Calculated properties

We ran B3LYP-D4/C-PCM with 12 explicit outer waters on the aqueous species Fe(C4H14N3)(OH)(H2O)3³⁺ (octahedral, sextet, ligand bound by 2 amine N, protonated at amine N; ligand, in any protonation state: diethylenetriamine) and found that its mean length of the Fe–N bonds to the ligand's amine donors is 2.203 angstrom, its average Fe–O distance to the hydroxo ligands is 1.898 angstrom, its mean Fe–O(water) bond distance is 2.079 angstrom, its number of H-bonds donated by the solute to the outer waters is 8 and its number of HOH···solute hydrogen bonds from the outer waters is 2.